## strontium platinum gallium silicide (Sr<sub>2</sub>Pt<sub>4</sub>Ga<sub>3</sub>Si) (space group C222), Ge-for-Ga substitution (4-fold site), site fraction 1/9
DFT (LDA) results
remark: doubtful: it includes the strain energy of another functional's geometry
substitution energy: 0.15 eV

## chalcopyrite cadmium tin arsenide, Te-for-Cd substitution, site fraction 1/8
DFT-PBEsol results
substitution energy: 1.76 eV

## indium selenide (In<sub>3</sub>Se<sub>4</sub>) (space group R-3m), Cu-for-In substitution (6-fold site), site fraction 1/12
r2SCAN+rVV10 results
remark: doubtful
substitution energy: 0.59 eV

## Rh3S8 (space group R-3), Se substituting for S (4-fold site), 1 in 24
LAK results
remark: doubtful: it includes the strain energy of another functional's geometry
substitution energy: 0.24 eV

## Bi2TiO5 (space group Cmc21), P substituting for O (1-fold site), 1 in 20
DFT-r2SCAN results
substitution energy: 5.61 eV

## cerium rhodium silicide (CeRh<sub>2</sub>Si<sub>2</sub>) (space group I4/mmm), Ag-for-Rh substitution, site fraction 1/10
DFT-PBEsol results
substitution energy: 2.13 eV

## Cd1 S2 Se2 Zn3 (space group P-4m2), Te-for-S substitution, site fraction 1/8
MS1 results
remark: doubtful: it includes the strain energy of another functional's geometry
substitution energy: 0.84 eV

## SrRuIr2Ga4 (space group R-3m), Co substituting for Ru, 1 in 4
DFT-HSE06 results
remark: doubtful: it includes the strain energy of another functional's geometry
substitution energy: 0.83 eV